compound, space group, method, ΔH_f [eV per atom]
NbPuCsO₆, Imma, r²SCAN+U, -2.69
Zn₂RuMg, P4/mmm, DFT-r2SCAN, -0.13
(C₆H₁₀N₂)(ClO₄)₂, P-1, r²SCAN+rVV10, -0.22
Ir₆RhNi, P4/mmm, DFT-r2SCAN, 0.03
Ag₂Pd₃Mn, Cmmm, DFT-r2SCAN, -0.24
Ni₂Rb₂PoO₆, C2/m, r²SCAN+U, -1.29
InFr₃As₂, Ibam, r²SCAN+rVV10, -0.56
ZnY₈Se₄S₃, R-3m, DFT-r2SCAN, -1.92
Cr3B7O13Cl, F-43c, r²SCAN+U, -2.48
Al₃Mo₄Y₂C₃ i-MAX phase, -, DFT-r2SCAN, -0.45
ZnTi₆Ge₃, Cmcm, DFT-r2SCAN, -0.57
PdCoSi₄, R-3m, DFT-r2SCAN, -0.30